First-principles data

Crystal	Space group	Case	Functional	Work function [eV]
Ba2BiCdO6	R-3	(01-15) surface	DFT-r2SCAN	4.7
MoTc2Si	P4/mmm	(104) surface	DFT-PBEsol	4.8
Sr4Ta3VO12	P4/mnc	(100) surface	DFT-r2SCAN	2.8
LiNi2P2	I4/mmm	(105) surface, no spin	DFT-r2SCAN	4.3
Ca2Y4Zn3	I4/mmm	(0 0 1) facet	DFT-r2SCAN	2.7
Ti6PbTe	Pm-3	(2 1 0) facet	r2SCAN+rVV10	3.9
LaY2C4	C2/m	(1 1 1) facet	r2SCAN+rVV10	2.6
Li2MgGa4	P6_3/mmc	(11-21) facet	DFT-r2SCAN	3.7
K3Ba4Mn12Ga4As16	P-3m1	(0001) facet	DFT-r2SCAN	1.4
413 MAX phase AlTi4N3	-	(10-12) facet	DFT-PBEsol	3.4
ScFeCo2	Fm-3m	(1 1 0) facet	DFT-r2SCAN	4.3
MoReSi2	P4mm	(1 1 0) facet	DFT-r2SCAN	4.5